Calculated properties

SrGaSi (P-6m2), (11-20) surface, 4.2 Å film | DFT-r2SCAN (remark: doubtful) | near-Fermi-level density of states (DOS, window half-width ≈ 0.2 eV): 0.852 states/eV per atom
ordered RuGe0.5Sn0.5 (P4/mmm), (110) surface plane, 8.7 Å thick film | optB88-vdW | near-Fermi-level density of states (DOS, window half-width ≈ 0.2 eV): 0.780 states/eV per atom
HfVO4 (Pmmm), (001) surface, 10.0 Å film | DFT-r2SCAN | near-Fermi-level density of states (DOS, window half-width ≈ 0.2 eV): 0.196 states/eV per atom | degree of spin polarisation around EF: 100 % | maximum atom-resolved spin moment: 1.020 μB
MgSc2Au2 (P4/mbm), (100) surface plane, 19.1 Å thick film | MS-B86bl (remark: doubtful: the cells may differ in a second way, such as a distortion that only some of them made, so their differences needn't come from the stated change) | near-Fermi-level density of states (DOS, window half-width ≈ 0.2 eV): 0.705 states/eV per atom
TaSn2 (P6222), (0001) surface plane, 12.3 Å thick film | DFT (LDA) | near-Fermi-level density of states (DOS, window half-width ≈ 0.2 eV): 0.905 states/eV per atom
V5Cr (P63/mmc), (10-10) surface, 12.8 Å film | HSE12s | near-Fermi-level density of states (DOS, window half-width ≈ 0.2 eV): 0.524 states/eV per atom
TiNi2Al5 (I4/mmm), (100) surface plane, 7.8 Å thick film | r2SCAN+rVV10 | near-Fermi-level density of states (DOS, window half-width ≈ 0.2 eV): 0.501 states/eV per atom
VW2Si6 (I4/mmm), (110) surface plane, 4.5 Å thick film | DFT-r2SCAN | near-Fermi-level density of states (DOS, window half-width ≈ 0.2 eV): 0.735 states/eV per atom
Ta4Rh5In (P4/mmm) | r2SCAN+SOC | near-Fermi-level density of states (DOS, window half-width ≈ 0.2 eV): 0.696 states/eV per atom
Rh2Pt (Pnma), (100) surface, 10.8 Å film | DFT-r2SCAN | near-Fermi-level density of states (DOS, window half-width ≈ 0.2 eV): 1.648 states/eV per atom
MgRhZn (I4/mmm), (001) surface plane, 13.6 Å thick film | DFT-r2SCAN (remark: doubtful) | near-Fermi-level density of states (DOS, window half-width ≈ 0.2 eV): 0.443 states/eV per atom
SrMgZn (P4/nmm), (001) surface plane, 8.0 Å thick film | N12 (remark: doubtful) | near-Fermi-level density of states (DOS, window half-width ≈ 0.2 eV): 0.784 states/eV per atom
Ca2Ni2GaC (Immm), (100) surface plane, 6.0 Å thick film | DFT-r2SCAN (remark: doubtful) | near-Fermi-level density of states (DOS, window half-width ≈ 0.2 eV): 0.483 states/eV per atom
YSc2Al6 (P6/mmm), (10-10) surface, 6.7 Å film | HSE12s (remark: doubtful) | near-Fermi-level density of states (DOS, window half-width ≈ 0.2 eV): 0.536 states/eV per atom
Sc4Pt2CuZn (R-3m), (11-20) surface, 11.5 Å film | DFT-HSE06 | near-Fermi-level density of states (DOS, window half-width ≈ 0.2 eV): 0.543 states/eV per atom
Sc4RhPd3 (P4/mmm), (110) surface plane, 4.5 Å thick film | DFT (LDA) | near-Fermi-level density of states (DOS, window half-width ≈ 0.2 eV): 0.709 states/eV per atom
Ag2CuInS4 (I-4), (100) surface plane, 14.0 Å thick film | DFT (LDA) | near-Fermi-level density of states (DOS, window half-width ≈ 0.2 eV): 0.529 states/eV per atom
Ca3IrIn3Ge2 (P-62m), (10-10) surface plane, 19.0 Å thick film | DFT-HSE06 | near-Fermi-level density of states (DOS, window half-width ≈ 0.2 eV): 0.491 states/eV per atom
AuCu2NiSn2 (C2/m), (100) surface plane, 19.5 Å thick film | DFT-HSE06 | near-Fermi-level density of states (DOS, window half-width ≈ 0.2 eV): 0.299 states/eV per atom
Y2Pd4Sn (R-3m), (10-11) surface plane, 3.9 Å thick film | DFT-PBEsol | near-Fermi-level density of states (DOS, window half-width ≈ 0.2 eV): 0.565 states/eV per atom
Ta2NbAsP2, (010)-oriented film, ~15 Å slab cut parallel to {10-10} of the hexagonal parent structure, with W occupying the outermost Ta sites | DFT-PBEsol | near-Fermi-level density of states (DOS, window half-width ≈ 0.2 eV): 0.531 states/eV per atom
VMo2 (P21/m) | r2SCAN+SOC | near-Fermi-level density of states (DOS, window half-width ≈ 0.2 eV): 0.595 states/eV per atom
La3ZnN (R-3c) | DFT-r2SCAN | near-Fermi-level density of states (DOS, window half-width ≈ 0.2 eV): 0.422 states/eV per atom
Au4Cu (I4/mmm) | r2SCAN+SOC | near-Fermi-level density of states (DOS, window half-width ≈ 0.2 eV): 0.271 states/eV per atom